| compound | case | method | r_Y–Cl (bond cleaved in the reaction) [Å] | Mayer bond order of the reaction's scissile Y–Cl bond | r_Si–I (bond cleaved in the reaction) [Å] | Mayer bond order of the reaction's scissile Si–I bond | yttrium–iodine distance for the bond that the reaction forms [Å] | Mayer bond order of the Y–I bond formed in the reaction |
|---|---|---|---|---|---|---|---|---|
| pre-reaction complex of the gas-phase ligand exchange YCl3 + SiH2I2 → YCl2I + SiH2ClI | multiplicity = 1 | ωB97X-D3(BJ) | 2.46 | 0.97 | 2.43 | 1.09 | 3.14 | 0.30 |